[HSE06+D3(BJ)] ZrPt2S3Se3 (space group P3m1) (remark: doubtful: the gap is so narrow that the bands may be crossed or inverted): calculated smallest direct gap = 1.297 eV